Computed values

[ωB97X-D3(BJ)] gaseous hmds⁺, singlet, rearranged, cation of: bis(trimethylsilyl)aminyl radical: minimum Hirshfeld charge on a single Si atom = 0.44 e, maximum Hirshfeld atomic charge q_max(Si) = 0.64 e, Hirshfeld partial charge on nitrogen = -0.30 e